RPBE at r2SCAN's lattice predicts that N on O's site next to interstitial H in Cu2O (space group Pn-3m) (charge 0, Cs symmetry) (remark: the structure may be metastable in r2SCAN) has a N-H bond distance at the defect site of 1.044 angstrom.
r2SCAN+rVV10 gives an N atom (in a molecule with no bond to the surface; bonded to 2 H and C) of intact adsorbed aniline on Ru(0001), with a full layer of H in fcc hollows (coverage 0.99 per nm²) a d(N–H) of 1.01 angstrom, a d(N–C) of 1.37 angstrom and a vertical distance above the highest heavy atom of the adsorbate-free surface of 3.5 angstrom.
r2SCAN+rVV10 predicts that an N atom (in C6H20AlN3; bonded to H, 2 C and Al; donating an H bond to O; N-C 1.48 to 1.49 Å, N-Al 1.98 Å) of reacted Al(NMe2)3 (turned into C6H20AlN3 (with H2 from the slab, on O)) on hydroxylated α-quartz SiO₂(0001) (9.7 geminal OH/nm²) (coverage 0.70 × 10¹⁴ cm⁻²) (remark: other products may be lower) has a d(N–H) of 1.02 angstrom, a H···A contact length of the donated hydrogen bond (A = O) of 2.12 angstrom and a vertical distance above the highest heavy atom of the adsorbate-free surface of 2.0 angstrom.
r2SCAN+rVV10 predicts that a surface N atom (bonded to H and 3 Si; donating an H bond to O; 2.0 Å below the adsorbate-free surface's top heavy atom) beside intact adsorbed HfI4 on amorphous Si₂N₂O with surface densities of 1.7 NH₂, 3.4 OH and 3.4 NH per nm² (coverage 0.85 × 10¹⁴ cm⁻²) (remark: one small patch, and a learned potential made the glass; the surface is metastable, as it has a lower form; a bond of the surface opens) has a d(N–H) of 1.04 angstrom, a shortest N–Si bond of 1.83 angstrom, a N-Si bond length (max) of 1.89 angstrom and a H···A contact length of the donated hydrogen bond (A = O) of 1.88 angstrom.
r2SCAN+rVV10 gives an N atom (in NH2; bonded to 2 H, and to Ga of the surface) of the adsorbed product of the step NH3 → NH2* + H* (NH3 dissociates at a bond to H) on clean GaAs(110) surface (coverage 0.74 × 10¹⁴ cm⁻²) (remark: the product may have lower forms) a d(N–H) of 1.01 angstrom, a N–Ga bond length to the surface of 1.85 angstrom and a vertical distance above the highest heavy atom of the adsorbate-free surface of 1.4 angstrom.